Computed values

Ag2GeS3 (Cc), (010) facet, 18.1 Å thick layer; r2SCAN+D3(BJ)-ATM; ionisation energy 6.0 eV
Ag3AuS2 (Ibam); PBEsol (remark: doubtful: it relaxed to a cell whose proportions differ from the given one's by over 8%); polycrystalline transverse sound velocity 1.061 km/s; θ_D^el 135.9 K
LiFeAl2O6 (C2/m), substitutional Ru on the Fe site, 1 in every 5 substituted; r2SCAN (remark: not the ground state); net μ_spin per cell 15 Bohr magnetons; largest local spin magnetic moment μ_spin 2.570 Bohr magnetons
CdHgSSe (P3m1), (11-20) facet, 6.3 Å thick layer; HSEsol; electron affinity (EA) 4.0 eV
CsRbH2BrCl3 (C2); r2SCAN50; mixing enthalpy with respect to I422 CsRbH2Cl4 and I422 CsRbH2Br4 -6.357 meV atom⁻¹
LiYS2 (I4_1/amd), (001) facet, 11.0 Å thick layer; HISS (remark: doubtful: it includes the strain energy of another functional's geometry); E_surf 0.5 J/m2
V4Al5Ga (P-1); PET-MAD-S 1.6 (machine-learned potential); isotropic shear modulus μ (Hill approximation) 88.04 GPa; polycrystalline Young's modulus (Hill) 216.0 GPa; highest Γ-point phonon frequency of the simulation cell 398.7 1/cm; mixing enthalpy with respect to C2/m V2Al3 and C2/m V2Ga3 -4.493 meV atom⁻¹; Poisson's ratio (Voigt–Reuss–Hill average) 0.227; polycrystalline P-wave velocity 7.278 km/s
La3NTeSe (P2_1/m), (110) facet, 11.4 Å thick layer; HSE03; calculated VBM–CBM gap 0.0 eV
Nb3V4Sn2 (P-3m1); LDA (remark: doubtful: it includes the strain energy of another functional's geometry); formation energy 0.0 eV atom⁻¹
Fr2KAlCl6 (Fm-3m), substitutional Na on the K site, 1 in every 4 substituted; PET-MAD-S 1.6 (machine-learned potential); substitutional energy 0.4 eV
K2Sb2SeTe3 (P1); HSE06; calculated width of the largest electronic gap close to E_F 1.548 eV; calculated highest occupied to lowest unoccupied eigenvalue gap 1.548 eV
MgCo (Fd-3m), neutral Co-on-Mg antisite, Co-rich environment, 24 atoms per supercell; TM (remark: doubtful: it includes the strain energy of another functional's geometry); E_f 0.9 eV
InAl2B2As5 (Cm); LDA; calculated highest occupied to lowest unoccupied eigenvalue gap 0.000 eV
MgHfAs2 (R3m); r2SCAN+D3(BJ); average DOS within approximately ±0.4 eV of the Fermi level 0.201 states/eV per atom
Ta2W3C5 (Amm2), neutral C monovacancy (site 3 of 3), 30 atoms/cell; r2SCAN; avg. 1NN radial relaxation around the defect (+ outward, − inward) 0.041 angstrom; largest host-atom relaxation distance 0.046 angstrom
Zr3Ru2NiGa3 (P-62m), (10-10) facet, 6.1 Å thick layer; optPBE-vdW; average DOS within approximately ±0.2 eV of the Fermi level 0.644 states/eV per atom